Calculated properties

Calculations on the rubidium bismuth chromium chloride RbBiCrCl6 in No. 5 with r²SCAN+U+rVV10 shifted to the HSE06 gap yield a principal refractive index at 589 nm (axis inclined 17° to c) of 1.76, a b-axis refractive index at 589 nm of 1.81 and a n (λ = 589 nm, E at 20° to a) of 1.82.